Calculated properties

At the HSE06@PBE level, α-beryllium chloride (No. 72) shows a theoretical bandgap of 7.9 eV.

According to r2SCAN+D3(BJ), ordered Si₀.₂₅Ge₀.₇₅O₂ (No. 71) (at p = 6 GPa) has a theoretical bandgap of 3.3 eV.

According to DFT-HSE06, Al₂ScBN₄ (No. 156) has a theoretical bandgap of 3.5 eV.

At the DFT-HSE06 level, titanium dioxide (TiO₂) (No. 180) shows a theoretical bandgap of 5.1 eV. Experimentally, TiO2 (anatase, I41/amd) has a band gap of 3.23 eV.

At the DFT-PBE level, inverse spinel magnesium orthostannate (No. 74) shows a theoretical bandgap of 2.8 eV.

According to DFT-r2SCAN, PbAg₂ (No. 225) has a theoretical bandgap of 0.0 eV.

At the GW (G₀W₀@PBE) level, LiAgCl2 (P4/mmm) shows a theoretical bandgap of 2.9 eV.

According to DFT-HSE06, Y3GaN4 (Pm-3m) has a theoretical bandgap of 0.0 eV.

At the AM05 level, Pd₃Nb₄P₈ (No. 115) shows a theoretical bandgap of 0.0 eV.

According to GLLB-SC, InLiSeTe (No. 24) (biaxially strained by +1.5% in the (001) plane, cell otherwise fixed) has a theoretical bandgap of 2.6 eV.

According to r2SCAN+D3(BJ), ReVSTe₃ (No. 156) (at p = 1 GPa) has a theoretical bandgap of 0.0 eV.

According to SCAN, Sc₂CH₂ (No. 119) has a theoretical bandgap of 1.0 eV.